Simulation summary

rutile TiO2 [P42/mnm], +3% shear strain between [001] and [100]
functional: DFT-PBEsol
hole mass (harmonic mean over directions): 3.011 m_e
energy relative to the unstrained cell: 3.461 meV/atom
shear stress: 3.573 GPa
experiment: unstrained TiO2 (anatase, I41/amd): hole mass 0.8 m_e

Ge2ZrSnO6 [R3m]
functional: LAK
hole mass (harmonic mean over directions): 2.170 m_e

Y2O2Te [I4/mmm], (001) in-plane biaxial strain of -1%
functional: DFT-PBEsol
hole mass (harmonic mean over directions): 0.395 m_e
energy relative to the unstrained cell: 2.696 meV/atom
mean in-plane stress, positive in tension: -2.248 GPa

PbTiCl6 [R3]
functional: PBE+D3(BJ)
hole mass (harmonic mean over directions): 2.279 m_e
shear modulus (Hill average): 5.79 GPa
Young's modulus (Hill average): 15.31 GPa
elastic constant C11: 25.58 GPa
elastic constant C12: 16.55 GPa

ordered Si0.5Sn0.5 [P3m1], (0001) in-plane biaxial strain of -1%
functional: DFT-PBEsol
remark: doubtful: the gap is so narrow that the bands may be inverted
hole mass (harmonic mean over directions): 0.115 m_e

SrPbTi2O6 [P4/mmm]
functional: rSCAN
remark: doubtful
hole mass (harmonic mean over directions): 1.416 m_e

SrCaZr2O6 [P4/mmm]
functional: DFT-PBE
remark: doubtful
hole mass (harmonic mean over directions): 1.264 m_e

ordered W0.25Mo0.75S2 [Imm2], -1.5% axial strain in the [100] direction
functional: GFN1-xTB (tight binding)
remark: doubtful
hole mass (harmonic mean over directions): 1.211 m_e

Se3Cl2 [P21/c], +2.4% uniaxial strain along [100], other dimensions held
functional: PBEsol+D3(BJ)
remark: doubtful
hole mass (harmonic mean over directions): 1.427 m_e

KLaSn2O6 [P4/mmm]
functional: DFT (LDA)
remark: doubtful
hole mass (harmonic mean over directions): 1.824 m_e

GeSb2SeTe3, nanosheet, -1% uniaxial strain along the shortest lattice vector
functional: DFT-PBE
remark: doubtful
hole mass (harmonic mean over directions): 0.942 m_e

Cd2SnSiO6 [R3], (10-10) in-plane biaxial strain of -3.6%
functional: AM05
remark: doubtful
hole mass (harmonic mean over directions): 1.886 m_e